With r2SCAN shifted to the HSE06 gap, we obtain for ordered Ba1.5Sr0.5GeO4 (#164) a static index of refraction (electronic only) of 1.80, a high-frequency relative permittivity of 3.26, a refractive index at 589 nm of 1.83, a long-wavelength birefringence of 0.065, a refractive-index anisotropy at 589 nm of 0.068 and a νd of 45. Calculations on calcium manganate (#148) with r2SCAN+U shifted to the HSE06 gap yield a static index of refraction (electronic only) of 2.20, a high-frequency relative permittivity of 4.83, a refractive index at 589 nm of 2.30, a long-wavelength birefringence of 0.136, a refractive-index anisotropy at 589 nm of 0.166 and a νd of 16. Calculations on Pa1 Rb2 S6 U1 (#225) with r2SCAN+rVV10 shifted to the HSE06 gap yield a static index of refraction (electronic only) of 2.71, a high-frequency relative permittivity of 7.33, a refractive index at 589 nm of 3.21, a lowest photon energy with direct absorption coefficient α_dir ≥ 1 μm⁻¹ of 1.68 eV, a calculated onset–gap separation (E_onset − E_gap) of 0.03 eV and a lowest photon energy with direct absorption coefficient α_dir ≥ 10 μm⁻¹ of 1.79 eV. With r2SCAN+rVV10 shifted to the HSE06 gap, we obtain for Br1 S2 Ta1 (#63) a static index of refraction (electronic only) of 3.07, a high-frequency relative permittivity of 9.44, a refractive index at 589 nm of 3.22, a long-wavelength birefringence of 0.932, a refractive-index anisotropy at 589 nm of 0.774 and a lowest photon energy with direct absorption coefficient α_dir ≥ 1 μm⁻¹ of 1.13 eV. Calculations on Mn1 O8 Se2 Zn1 (#119) with r2SCAN+U shifted to the HSE06 gap yield a static index of refraction (electronic only) of 1.88, a high-frequency relative permittivity of 3.52, a refractive index at 589 nm of 1.91, a long-wavelength birefringence of 0.110, a refractive-index anisotropy at 589 nm of 0.114 and a νd of 37. Calculations on Ac1 Ag1 S1 Se1 (#166) with r2SCAN+rVV10 shifted to the HSE06 gap yield a static index of refraction (electronic only) of 2.55, a high-frequency relative permittivity of 6.51, a refractive index at 589 nm of 2.78, a long-wavelength birefringence of 0.058, a refractive-index anisotropy at 589 nm of 0.102 and a lowest photon energy with direct absorption coefficient α_dir ≥ 1 μm⁻¹ of 2.40 eV. With r2SCAN+U shifted to the HSE06 gap, we obtain for Mn3Cr2Si3O12 (Ia-3d) a static index of refraction (electronic only) of 1.86, a high-frequency relative permittivity of 3.46, a refractive index at 589 nm of 1.89, a νd of 47, a lowest photon energy with direct absorption coefficient α_dir ≥ 1 μm⁻¹ of 4.89 eV and a calculated onset–gap separation (E_onset − E_gap) of 0.29 eV. Calculations on Al1 Co1 Mg30 O32 (#123) with r2SCAN+U shifted to the HSE06 gap yield a static index of refraction (electronic only) of 1.72, a high-frequency relative permittivity of 2.97, a refractive index at 589 nm of 1.74, a long-wavelength birefringence of 0.001, a refractive-index anisotropy at 589 nm of 0.001 and a lowest photon energy with direct absorption coefficient α_dir ≥ 1 μm⁻¹ of 5.91 eV. With r2SCAN+rVV10 shifted to the HSE06 gap, we obtain for C6H4CrErNO6 (#19) a static index of refraction (electronic only) of 1.91, a high-frequency relative permittivity of 3.67, a refractive index at 589 nm of 1.98, a long-wavelength birefringence of 0.129, a refractive-index anisotropy at 589 nm of 0.141 and a νd of 18. With r2SCAN shifted to the HSE06 gap, we obtain for Al1 Mg1 S4 Ti1 (#74) a static index of refraction (electronic only) of 2.40, a high-frequency relative permittivity of 5.77, a refractive index at 589 nm of 2.62, a long-wavelength birefringence of 0.062, a refractive-index anisotropy at 589 nm of 0.172 and a lowest photon energy with direct absorption coefficient α_dir ≥ 1 μm⁻¹ of 1.84 eV. Calculations on Au1 La1 S2 (#11) with r2SCAN+rVV10 shifted to the HSE06 gap yield a static index of refraction (electronic only) of 2.52, a high-frequency relative permittivity of 6.34, a refractive index at 589 nm of 2.76, a long-wavelength birefringence of 0.302, a refractive-index anisotropy at 589 nm of 0.451 and a lowest photon energy with direct absorption coefficient α_dir ≥ 1 μm⁻¹ of 2.43 eV. With r2SCAN+rVV10 shifted to the HSE06 gap, we obtain for Cu1 K2 Sb1 (#63) a static index of refraction (electronic only) of 2.54, a high-frequency relative permittivity of 6.44, a refractive index at 589 nm of 3.08, a long-wavelength birefringence of 0.372, a refractive-index anisotropy at 589 nm of 0.590 and a lowest photon energy with direct absorption coefficient α_dir ≥ 1 μm⁻¹ of 2.22 eV. With r2SCAN shifted to the HSE06 gap, we obtain for La1 Np1 O6 Sc1 (#163) a static index of refraction (electronic only) of 2.03, a high-frequency relative permittivity of 4.11, a refractive index at 589 nm of 2.08, a long-wavelength birefringence of 0.122, a refractive-index anisotropy at 589 nm of 0.133 and a νd of 30. With r2SCAN shifted to the HSE06 gap, we obtain for Cs1 O5 Os1 Sr2 (#71) a static index of refraction (electronic only) of 2.17, a high-frequency relative permittivity of 4.72, a refractive index at 589 nm of 2.36, a long-wavelength birefringence of 0.294, a refractive-index anisotropy at 589 nm of 0.578 and a lowest photon energy with direct absorption coefficient α_dir ≥ 1 μm⁻¹ of 2.67 eV. With r2SCAN+rVV10 shifted to the HSE06 gap, we obtain for C12H14BrNO2 (#4) a static index of refraction (electronic only) of 1.73, a high-frequency relative permittivity of 2.99, a refractive index at 589 nm of 1.76, a long-wavelength birefringence of 0.247, a refractive-index anisotropy at 589 nm of 0.282 and a νd of 27. With r2SCAN shifted to the HSE06 gap, we obtain for Ca2SnMoO6 (P21/c) a static index of refraction (electronic only) of 2.16, a high-frequency relative permittivity of 4.65, a refractive index at 589 nm of 2.17, a long-wavelength birefringence of 0.063, a refractive-index anisotropy at 589 nm of 1.000 and a lowest photon energy with direct absorption coefficient α_dir ≥ 1 μm⁻¹ of 1.86 eV. With r2SCAN+U+rVV10 shifted to the HSE06 gap, we obtain for Br6 Fe1 Pt1 (#15) a static index of refraction (electronic only) of 2.41, a high-frequency relative permittivity of 5.80, a refractive index at 589 nm of 2.85, a long-wavelength birefringence of 0.039, a refractive-index anisotropy at 589 nm of 0.085 and a lowest photon energy with direct absorption coefficient α_dir ≥ 1 μm⁻¹ of 2.05 eV. With r2SCAN shifted to the HSE06 gap, we obtain for caesium hexafluoroiridate(IV) (#164) a static index of refraction (electronic only) of 1.60, a high-frequency relative permittivity of 2.57, a refractive index at 589 nm of 1.64, a long-wavelength birefringence of 0.028, a refractive-index anisotropy at 589 nm of 0.062 and a lowest photon energy with direct absorption coefficient α_dir ≥ 1 μm⁻¹ of 2.23 eV. With r2SCAN shifted to the HSE06 gap, we obtain for Ge1 Mg1 O4 Zn1 (#91) a static index of refraction (electronic only) of 1.83, a high-frequency relative permittivity of 3.36, a refractive index at 589 nm of 1.86, a long-wavelength birefringence of 0.002, a refractive-index anisotropy at 589 nm of 0.002 and a νd of 44. With r2SCAN shifted to the HSE06 gap, we obtain for Bi1 Mg1 O6 Sc2 (#146) a static index of refraction (electronic only) of 2.35, a high-frequency relative permittivity of 5.52, a refractive index at 589 nm of 2.32, a long-wavelength birefringence of 0.071, a refractive-index anisotropy at 589 nm of 0.360 and a lowest photon energy with direct absorption coefficient α_dir ≥ 1 μm⁻¹ of 1.34 eV. Calculations on Na1 O4 Rb3 Ti1 (#14) with r2SCAN shifted to the HSE06 gap yield a static index of refraction (electronic only) of 1.71, a high-frequency relative permittivity of 2.91, a refractive index at 589 nm of 1.73, a long-wavelength birefringence of 0.010, a refractive-index anisotropy at 589 nm of 0.011 and a νd of 37. Calculations on indium(III) arsenate (#62) with r2SCAN shifted to the HSE06 gap yield a static index of refraction (electronic only) of 1.80, a high-frequency relative permittivity of 3.22, a refractive index at 589 nm of 1.82, a long-wavelength birefringence of 0.041, a refractive-index anisotropy at 589 nm of 0.040 and a νd of 40. Calculations on Ba1 Ce2 P4 Zn1 (#63) with r2SCAN+rVV10 shifted to the HSE06 gap yield a static index of refraction (electronic only) of 3.78, a high-frequency relative permittivity of 14.3, a refractive index at 589 nm of 3.76, a long-wavelength birefringence of 0.089, a refractive-index anisotropy at 589 nm of 0.665 and a lowest photon energy with direct absorption coefficient α_dir ≥ 1 μm⁻¹ of 1.14 eV. With r2SCAN shifted to the HSE06 gap with spin–orbit coupling, we obtain for Cs1 I3 Yb1 (#62) a static index of refraction (electronic only) of 1.85, a high-frequency relative permittivity of 3.40, a refractive index at 589 nm of 1.90, a long-wavelength birefringence of 0.009, a refractive-index anisotropy at 589 nm of 0.013 and a νd of 15.